crystal; symmetry; method; onset of direct absorption at 1 per μm [eV]; calculated onset above band gap [eV]; onset of direct absorption at 10 per μm [eV]; direct absorption at 589 nm [per μm]; efficiency of an ideal solar cell 0.5 μm thick by direct absorption [%]
ZrRh2Na2O6; #12; r²SCAN shifted to the HSE06 gap; 3.64; 0.12; 4.13; 0.00; 0.7
Zr3Ca5F22; #18; r²SCAN shifted to the HSE06 gap; 8.08; 0.30; 8.99; 0.00; 0.0
Li2SnGeCl6; R3; r²SCAN+rVV10 shifted to the HSE06 gap; 4.81; 0.04; 4.88; 0.00; 0.0
Sr(AsF6)F; P-1; r²SCAN shifted to the HSE06 gap; 7.32; 0.34; 8.94; 0.00; 0.0